DFT results

Calculations on pentatitanium trisilicide in I4/mcm, no. 140 with r²SCAN yield a net moment of 0.00 μB/atom.
Calculations on Y3PdH5 in Pmmm, no. 47 with r²SCAN yield a net moment of 0.00 μB/atom.
Calculations on CoIrO3 in P-1, no. 2 with r2SCAN+U yield a net moment of 0.00 μB/atom.
Calculations on MnScTiO5 in P2_1/c, no. 14 with r2SCAN+U yield a net moment of 0.00 μB/atom.
With r²SCAN, we obtain for BaCu3O4 in P4/mmm (remark: the magnetic order is undecided) a net moment of 0.00 μB/atom.
Calculations on SrGdMnGeO6 in P2_1, no. 4 with r2SCAN+U yield a net moment of 0.30 μB/atom.
Calculations on Y2NiSiO6 in P2_1/c, no. 14 with HSE06 (remark: the magnetic order is undecided) yield a net moment of 0.00 μB/atom.
With r2SCAN+U, we obtain for NaCuNi3O8 in P6_3/mmc, no. 194 a net moment of 0.00 μB/atom.
With r²SCAN, we obtain for Ni3GaAl3 in Ia-3d, no. 230 a net moment of 0.00 μB/atom.
Calculations on Mn2NiGe in I-4m2, no. 119 with r²SCAN yield a net moment of 0.05 μB/atom.
With r2SCAN+rVV10, we obtain for Hg4InSbSe4 in R3m, no. 160 a net moment of 0.00 μB/atom.
Calculations on Ba3Nb2Mo2O12 in R-3m, no. 166 with PBEsol yield a net moment of 0.00 μB/atom.
Calculations on Sc2SnO4 in C2/c, no. 15 with r2SCAN+rVV10 yield a net moment of 0.00 μB/atom.
Calculations on VGaSi2 in C2, no. 5 with r²SCAN yield a net moment of 0.00 μB/atom.
With r2SCAN+rVV10, we obtain for BiZn2RhO5 in Pmc2_1, no. 26 a net moment of 0.00 μB/atom.
With r2SCAN+U, we obtain for LaCo2F7 in P2_1, no. 4 a net moment of 0.00 μB/atom.
Calculations on Ag2ZnRuO4 in P2_1/m, no. 11 with r²SCAN yield a net moment of 0.00 μB/atom.
Calculations on NbCu4 in Immm, no. 71 with r²SCAN yield a net moment of 0.00 μB/atom.
With r2SCAN+rVV10, we obtain for ScTi3Sb4 in Fmmm a net moment of 0.00 μB/atom.
Calculations on Ca3Pb2Sn4 in Cmmm, no. 65 with r2SCAN+rVV10 yield a net moment of 0.00 μB/atom.
Calculations on orthorhombic CsFeO2 with HSE06 yield a net moment of 0.00 μB/atom.
With HSE06, we obtain for Sr2LaCoO5 in Pmma, no. 51 a net moment of 0.00 μB/atom.
With r²SCAN, we obtain for CsFeMoO5 in Cmcm, no. 63 a net moment of 0.00 μB/atom.
Calculations on ScAs3S6 in P6_3, no. 173 with r2SCAN+rVV10 yield a net moment of 0.00 μB/atom.